compound & space group & system & functional & remark & substitution energy [eV] \\
\hline
TaMoS2Se2 & P-6m2 & Sb substituting for Mo, under -3% of biaxial strain in the (0001) plane (on the ordered crystal's own axes), 1 in 4 & PW91 & doubtful: it includes the strain energy of another functional's geometry & 5.89 \\
GeSi7 & R3m & Al substituting for Ge, 1 in 4 & SevenNet-0 (machine-learned potential) & - & 0.32 \\